{"formula": "Ga2InTl3C3", "sg": "P-62m", "xc": "MACE-MPA-0 (machine-learned potential)", "remark": "doubtful: it relaxed to a cell whose proportions differ from the given one's by over 8%; without LO-TO splitting", "ω_max(Γ) [cm^-1]": 597}
{"formula": "NiPdSi2", "sg": "Pmn2_1", "xc": "PET-OMat-S (machine-learned potential)", "remark": "without LO-TO splitting", "ω_max(Γ) [cm^-1]": 415}
{"formula": "TiTa2Ru3", "sg": "P4/mmm", "xc": "PET-OMat-S (machine-learned potential)", "remark": "without LO-TO splitting", "ω_max(Γ) [cm^-1]": 264}
{"formula": "Al6NbTa", "sg": "C2/m", "xc": "GGA-PBE", "remark": "without LO-TO splitting", "ω_max(Γ) [cm^-1]": 363}
{"formula": "Ni2SSe", "sg": "P-6m2", "xc": "GGA-PBEsol", "remark": "without LO-TO splitting", "ω_max(Γ) [cm^-1]": 244}
{"formula": "Cd2AsCl", "sg": "P3m1", "xc": "GGA-PBEsol", "remark": "without LO-TO splitting", "ω_max(Γ) [cm^-1]": 214}
{"formula": "CrNbC", "sg": "P4/nmm", "xc": "SevenNet-l3i5 (machine-learned potential)", "remark": "without LO-TO splitting", "ω_max(Γ) [cm^-1]": 692}
{"formula": "MgNiF4", "sg": "Cmmm", "xc": "GGA-PBE", "remark": "without LO-TO splitting", "ω_max(Γ) [cm^-1]": 494}
{"formula": "AlCu2Ti", "sg": "P4mm", "xc": "EAM (force field)", "remark": "doubtful: it relaxed to a cell whose proportions differ from the given one's by over 8%; without LO-TO splitting", "ω_max(Γ) [cm^-1]": 263}
{"formula": "FePd3", "sg": "Pmmm", "xc": "MEAM (force field)", "remark": "without LO-TO splitting", "ω_max(Γ) [cm^-1]": 196}
{"formula": "Sn2Ni3Cu", "sg": "Immm", "xc": "MACE-MPA-0 (machine-learned potential)", "remark": "without LO-TO splitting", "ω_max(Γ) [cm^-1]": 211}
{"formula": "Ni2Pd2Co", "sg": "I4mm", "xc": "EAM (force field)", "remark": "without LO-TO splitting", "ω_max(Γ) [cm^-1]": 266}